Ti2RuCu in P4/mmm
functional: DFT (r2SCAN)
lattice parameter a: 3.078 Å
lattice parameter c: 6.073 Å
D_calc: 7.515 g/cm3
mean nearest-neighbour (NN) spacing: 2.653 Å
minimum nearest-neighbour distance: 2.651 Å